DFT results

Sn5Sb (#191), 121Sb Mössbauer parameters; r²SCAN; Sb isomer shift relative to InSb -2.53 mm/s; quadrupole coupling eQV_zz at the Sb site 4.89 mm/s; antimony electric field gradient (Vzz) -11.2 ×10²¹ V/m²; EFG asymmetry (Sb) 0.00
La3Ga2Al3 (#63); r²SCAN; plasma frequency 2.32 eV; r.m.s. Fermi speed 3.02 ×10⁵ m/s; ρλ 29.2 ×10⁻¹⁶ Ω m²; lowest free-carrier plasma energy 1.78 eV; ħω_p (max) 2.65 eV; resistivity scaling figure of merit ρλ for the best axis 22.9 ×10⁻¹⁶ Ω m²
Tl2WOF5 (#107); r2SCAN+U+rVV10 shifted to the HSE06 gap; direct absorption edge (α = 1 μm⁻¹) 4.93 eV; calculated offset of the absorption onset above the band gap 2.10 eV; direct absorption edge (α = 10 μm⁻¹) 5.15 eV; direct absorption coefficient at 589 nm 0.00 per μm; ideal solar conversion efficiency of a 0.5 micron thick PV cell without phonon-assisted absorption 0.7 %
SrRhGa11 (#12); r²SCAN; optical reflectivity R at 450 nm 72 %; optical reflectivity R at 550 nm 71 %; optical reflectivity R at 633 nm 72 %; optical reflectivity R at 650 nm 73 %
La3Ir2Sn4 (#12); r²SCAN; N(EF) 0.52 per eV per atom
Zn2Sn2As3P (#5); r2SCAN+rVV10; mean Bader effective charge QB of Zn 0.60 e; mean Bader effective charge QB of Sn 0.87 e; mean Bader effective charge QB of As -0.70 e; mean Bader effective charge QB of P -0.84 e
TiTa4Ir5 (#123); r²SCAN; modulus of elasticity in shear 112 GPa; Young's modulus (Y) 298 GPa; Poisson's coefficient ν 0.33; mass density 18.4 g/cm3; bulk modulus under hydrostatic loading 287 GPa; AU 0.57
NaNbS2 (P63/mmc); r²SCAN; magnitude of the Nb quadrupole coupling constant 28.4 MHz; highest ν_NQR(Nb) 4.74 MHz; sulfur electric field gradient (Vzz) -1.67 ×10²¹ V/m²; EFG asymmetry (S) 0.00; magnitude of the S quadrupole coupling constant 2.80 MHz; highest ν_NQR(S) 1.40 MHz
Ca3PdZn3 (#12); r²SCAN; cell volume per atom 23.6 Å³/atom
Ba2Mg5Zn5 (#47); r²SCAN; cell volume per atom 24.1 Å³/atom
C17H15BrO4 (#7); r2SCAN+rVV10; enthalpy of formation -0.21 eV atom⁻¹
Sn4SeBr6 (Cm); r2SCAN+rVV10; distance between the nearest tin and selenium atoms 2.68 angstrom; distance between the nearest tin and bromine atoms 2.78 angstrom
RbPb (I41/acd); r²SCAN; modulus of elasticity in shear 7.0 GPa; Young's modulus (Y) 17.5 GPa; Poisson's coefficient ν 0.25; mass density 5.49 g/cm3; bulk modulus under hydrostatic loading 11.7 GPa; AU 0.17
Na6Ni3MnSb2O12 (#3); r2SCAN+U; effective mass of holes at 15° to the bc-plane normal 9.8 m0; effective mass of holes in the b direction 9.8 m0; hole eff. mass (15° from c) 16 m0
PdIrO4 (P2/m); r²SCAN; elastic stiffness constant C46 8.0 GPa
CrFe14Al (#123); r²SCAN; magnetic moment per atom 2.07 μB per atom
CsHgPu2Cl8 (#10); HSE; calculated electronic band gap 0.16 eV
Sr2PtAu (#38); r²SCAN; plasma frequency 4.11 eV; r.m.s. Fermi speed 6.69 ×10⁵ m/s; ρλ 20.9 ×10⁻¹⁶ Ω m²; lowest free-carrier plasma energy 3.20 eV; ħω_p (max) 4.92 eV; resistivity scaling figure of merit ρλ for the best axis 15.5 ×10⁻¹⁶ Ω m²
Fe2Pd8Sn (#12); r²SCAN; distance between the nearest iron and palladium atoms 2.60 angstrom; distance between the nearest palladium and tin atoms 2.69 angstrom
Y3TiFe8 (R3m); r²SCAN; elastic stiffness constant C11 191 GPa; elastic stiffness constant C12 73.1 GPa; elastic stiffness constant C13 69.4 GPa; elastic stiffness constant C33 199 GPa; elastic stiffness constant C44 52.5 GPa; elastic stiffness constant C14 -7.2 GPa
HfZrPd4Al2 (P-6m2); r²SCAN; ε2 at 0.5 eV excluding the intraband (Drude) term 28; ε2 at 0.75 eV excluding the intraband (Drude) term 29; ε2 at 1 eV excluding the intraband (Drude) term 23; ε2 at 1.25 eV excluding the intraband (Drude) term 15; ε2 at 1.5 eV excluding the intraband (Drude) term 11; ε2 at 2 eV excluding the intraband (Drude) term 8.5
Pb2CeFeO6 (R3); r2SCAN+U; enthalpy of formation -1.93 eV atom⁻¹
Ba4Cu2Sc2O9 (#69); r²SCAN; Pugh ratio (K/G) 2.16; speed of longitudinal sound waves 5.49 km/s; shear wave velocity 2.94 km/s; average acoustic velocity 3.28 km/s; Debye temperature TD 387 K; amorphous limit of the lattice thermal conductivity 0.99 W/(m·K)
CsKVS3 (#12); r2SCAN+rVV10; effective mass of electrons 3.00 m0
MgNiSn (#216); r²SCAN; ε2 at 0.5 eV excluding the intraband (Drude) term 54; ε2 at 0.75 eV excluding the intraband (Drude) term 28; ε2 at 1 eV excluding the intraband (Drude) term 9.5; ε2 at 1.25 eV excluding the intraband (Drude) term 5.5; ε2 at 1.5 eV excluding the intraband (Drude) term 7.3; ε2 at 2 eV excluding the intraband (Drude) term 7.9
ZnNi2IrO6 (#146); r2SCAN+U; magnetization 0.11 T
Ca2ZnAl (#38); r²SCAN; enthalpy of formation -0.24 eV atom⁻¹
Mg5In2Ga5 (#12); r²SCAN; number of electrons in occupied 5s states per In atom 1.4; mean energy of the filled indium 5s states measured from the Fermi level -5.34 eV; number of electrons in occupied 5p states per In atom 2.6; mean energy of the filled indium 5p states measured from the Fermi level -3.05 eV; number of electrons in occupied 4s states per Ga atom 1.4; mean energy of the filled gallium 4s states measured from the Fermi level -5.79 eV
Ta2Mn3Si (#194); r²SCAN; ε2 at 3 eV excluding the intraband (Drude) term 17; ε2 at 5 eV excluding the intraband (Drude) term 12
FePa6Cl15 (I4/mmm); HSE; maximum magnitude of the atomic-sphere moment μ(Fe) 1.32 Bohr magnetons; maximum magnitude of the atomic-sphere moment μ(Pa) 1.04 Bohr magnetons
Sn2TeSe (#166); r2SCAN+rVV10; L* 87; redness (a*) 3; CIELAB b* 1; C* (CIELAB color) 3
MnSnTeO6 (P-31c); r2SCAN+U; number of electrons in occupied 5s states per Te atom 0.7; DOS-weighted average of E − E_VBM over occupied Te 5s states -10.07 eV; number of electrons in occupied 5p states per Te atom 1.2; DOS-weighted average of E − E_VBM over occupied Te 5p states -5.92 eV; number of electrons in occupied 2p states per O atom 5.0; DOS-weighted average of E − E_VBM over occupied O 2p states -3.13 eV